Calculated properties

Q: What does optB88-vdW//rev-vdW-DF2 give for the HCHO* → CH₂* + O* step on an Ru(0001) slab with 1.9 chd per nm² already adsorbed (1.59 nm² cell, chd: 1,3-cyclohexadiene) (remark: the same calculation in rev-vdW-DF2 missed its lab check on clean surfaces' barriers; any barrier to entering the layer is left out)?
A: The ETS relative to the gas-phase reactant is -0.52 eV.

Task: estimate the rev-vdW-DF2 result for the surface reaction Ir(CH₂CHCH₂)₃_ads → Ir(CH₂CHCH₂)₂(CH₂CHCH)_ads + H_ads on Ir(111) with 1.9 × 10¹⁴ cm⁻² of preadsorbed CH₂CHCH₂ (A = 1.61 nm²) (remark: this method missed its lab check on clean surfaces' barriers; any barrier to entering the layer is left out).
Answer: ETS relative to the gas-phase reactant -0.32 eV